DFT results

rVV10 gives Sc2Bi2Sb2Te9 (space group Cm) (remark: doubtful: differences from other cells or methods may come from unequal k-meshes, smearings or other settings) a hole mass (harmonic mean over directions) of 0.252 m_e.